formula & space group & functional & heat of formation [eV atom⁻¹] \\
\hline
Co$_{3}$Cr$_{3}$Ir$_{2}$ & P$\bar{6}$m2 & SevenNet-l3i5 (machine-learned potential) & -0.07 \\
CCaNa$_{4}$S & P$\bar{6}$m2 & SevenNet-l3i5 (machine-learned potential) & -0.03 \\